Calculated properties

Q: What does r2SCAN give for zinc at the Σ13 (31$\bar{4}$0)[0001] symmetric tilt boundary of hexagonal close-packed Ru (areal solute density 1/0.83 nm⁻²) (remark: not checked against measurements; the host has moments that may be an artifact)?
A: The solute energy at the fracture surface, left in place after cleavage, relative to substitutional solution in bulk Ru (negative = segregates) is -1.72 eV.